[HSE06] m-HfO2, copper on the hafnium site (Cu_Hf), total spin moment of 2 μB in the +1 charge state and 1 μB in the 0 charge state (remark: the same atoms are lower as another defect; the spin is unsure): mass-weighted displacement ΔQ between the charge states (+1/0) = 3.15 amu^½ Å, largest displacement of an atom between the charge states (+1/0) = 0.18 Å